DFT results

TiMoCoAu (P4mm), (110) facet, 9.0 Å film / PBE / electronic density of states near the Fermi level (within about 0.2 eV): 1.216 states/eV per atom
Li$_2$Ga (Cmcm), (010) facet, 4.7 Å film / PBEsol+D3(BJ) / electronic density of states near the Fermi level (within about 0.2 eV): 0.662 states/eV per atom